crystal	system	method	remark	thermochemical threshold at 0 K [eV]
gas-phase ion-pair formation e⁻ + CH2(SiMe3)2 → (CH3)3SiCHSi(CH3)3⁺ (rearranged) + H⁻ + e⁻	parent molecule: bis(trimethylsilyl)methane	B2GP-PLYP-D3(BJ)//ωB97X-D3(BJ)	not checked against measurements	9.67
electron-induced cleavage of a free AlCl(NH2) molecule into neutral AlCl, the NH2⁺ fragment ion and 2 outgoing electrons	-	B2GP-PLYP-D3(BJ)//ωB97X-D3(BJ)	not checked against measurements	13.57